Calculated properties

Within HSE06, rock salt gallium(II) telluride (Fm-3m) is found to have a density of states within about 0.2 eV of the Fermi energy of 0.387 states/eV per atom and a ⟨vF⟩ of 11.66 10⁵ m/s. tetragonal HfZrAg (P4/mmm) was studied in r²SCAN, where its a-axis lattice constant equals 3.229 Å, its lattice parameter c equals 11.98 Å, its ρ_calc equals 10.04 g cm⁻³ and its mean nearest-neighbour (NN) spacing equals 3.011 Å. Within HSE06, trigonal W4Nb5 (P-3m1) is found to have a density of states within about 0.2 eV of the Fermi energy of 0.644 states/eV per atom. Within PBEsol, monoclinic Ag3Rh3Ir6Al4 (Cm) is found to have a volume per atom of 14 Å³/atom. Within GAM, K2NiPbO4 (P2/m) (spins alternating (100) planes) (remark: doubtful: it includes the strain energy of another functional's geometry) is found to have an energy with respect to the ferromagnetically initialized state of -11.83 meV per Ni atom. Zn8SSe2Te5 (Pmm2) was studied in HSE06, where its ρ_calc equals 5.343 g cm⁻³, its mean nearest-neighbour (NN) spacing equals 2.522 Å, its a-axis lattice constant equals 4.207 Å, its lattice parameter b equals 16.85 Å, its lattice parameter c equals 5.924 Å and its mean Zn-site bond distance (CN = 4) equals 2.577 Å. Within PBEsol, Ca2HfBiO6 (C2/m) is found to have a volume per atom of 14 Å³/atom. Within vdW-DF3-opt1, rhombohedral Nb3Mo3PbGe (R3) is found to have a formation energy per atom of 0.0 eV atom⁻¹.